Task: estimate the r²SCAN+rVV10 result for one Kr atom in low-density amorphous SiO₂ network (at the transition state in the bottleneck of one simulation cell, within a ring of 9 Si and 9 O, centered 2.58 Å from the nearest atom of the unperturbed glass, shortest contact Kr···O 2.88 Å) (remark: the glass is a bond-switching model).
Answer: Bader atomic charge Q(Kr) 0.02 e, largest single-atom displacement of the glass network 0.32 Å and ΔE_strain of the amorphous host 0.17 eV

Task: estimate the r²SCAN+rVV10 result for one Kr atom in OSG (SiCOH) with a Si-CH₂-Si to Si-O-Si ratio of 1:3 (Si₃₂C₁₆O₄₈H₃₂ cell) (transition-state geometry, one cell's bottleneck, ring composition 10 Si, 3 C, 7 O, center 1.6 Å from the nearest unperturbed host atom, shortest guest–host distance 2.42 Å (Kr–H)) (remark: the glass is a bond-switching model).
Answer: Bader atomic charge Q(Kr) 0.01 e, largest single-atom displacement of the glass network 1.29 Å and ΔE_strain of the amorphous host 0.89 eV